Calculated properties

1. interstitial fluorine at the coincidence-lattice interface between Si-terminated NiSi₂(111) and Si-terminated 3C-SiC(111), most stable interstitial site that displaces no host atom, one solute atom per 1.13 nm², matched at 9:13 surface cells, rotated by 13.9°, SiC strained by 2.9% and 2.9%: r2SCAN (remark: not checked against measurements; an idealized interface, with no sites tried inside the SiC) segregation energy, E_seg, with the solute at an interstitial site in bulk NiSi₂ as reference (negative for attraction) -2.21 eV